NaMgBN₂ (space group I4̄m2, No. 119) by DFT-r2SCAN => theoretical VBM–CBM gap 2.2 eV
InAl4P4As (space group R3m) by BEEF-vdW => mh* (harmonic average over directions) 0.354 m0
SrAu₂In₅ (space group C2/m, No. 12) by mBEEF (remark: doubtful: it includes the strain energy of another functional's geometry) => formation energy per atom -0.5 eV atom⁻¹
ordered Hf₀.₅Zr₀.₅S₂ (space group C2/c, No. 15) by r2SCAN+rVV10 (remark: without LO-TO splitting) => highest phonon wavenumber at q = 0 (without LO–TO splitting) 332 cm⁻¹
CaBiAlO4 (space group C2/m) by DFT-r2SCAN => highest zone-center phonon frequency of the computed cell 777.7 cm⁻¹
Mg₂ZnN₂ (space group C2/m, No. 12) by PET-OMat-S (machine-learned potential) => average volume per atom 14 Å^3/atom
ordered Ga₀.₆₂₅Sc₀.₃₇₅N (space group P3m1, No. 156) by r2SCAN+rVV10 => electron effective mass 0.25 m0
Y2TiIn2 (space group Immm) by SevenNet-l3i5 (machine-learned potential) => bulk modulus B 63 GPa
Au₇Cu (space group Fm3̄m, No. 225) by MACE-MPA-0 (machine-learned potential) (remark: without LO-TO splitting) => highest phonon wavenumber at q = 0 (without LO–TO splitting) 151 cm⁻¹
Pb3Sn3S4Se2 (space group P3m1), +1% uniaxial strain along [0001] by LAK (remark: doubtful: it relaxed to a cell whose proportions differ from the given one's by over 8%) => energy difference ΔE with respect to the unstrained lattice 0.102 meV/atom, σ (uniaxial, tension positive) 0.156 GPa
ScGe (space group Cmcm, No. 63), +1.6% biaxial strain in the (001) plane, other dimensions held by DFT-HSE06 (remark: without LO-TO splitting) => highest phonon wavenumber at q = 0 (without LO–TO splitting) 260 cm⁻¹
WNb₆Pd (space group I4/mmm, No. 139) by DFT-HSE06 => single-crystal elastic constant C33 288.0 GPa, single-crystal elastic constant C44 65.08 GPa, ν_VRH 0.352, speed of sound (longitudinal, polycrystalline) 5.381 km s⁻¹, vt (polycrystal) 2.574 km s⁻¹, Debye temperature ΘD from the average sound velocity 334.1 K